Calculated properties

According to HSE06 hybrid DFT, a Mo_Al center in AlN (charge -1, spin 2, about C1 symmetry, nucleus: Al with 4 N at 1.82 to 1.90 Å, 3.19 Å from the atom with the most spin) (remark: the isotropic part lacks core polarization) has a ²⁷Al isotropic hyperfine coupling constant of 6.96 MHz and a ²⁷Al dipolar hyperfine coupling b (A∥ = a_iso + 2b) of -0.49 MHz.
At the PBEsol on HSE06 geometries level, Mg on Al's site next to Zr on Al's site in α-Al2O3 (R-3c) (charge -1, spin 1/2, about C1 symmetry, nucleus: Al with 6 O at 1.80 to 2.00 Å, 3.27 Å from the atom with the most spin) (remark: the isotropic part lacks core polarization) shows a ²⁷Al isotropic hyperfine coupling constant of 17.3 MHz and a ²⁷Al dipolar hyperfine coupling b (A∥ = a_iso + 2b) of 0.78 MHz.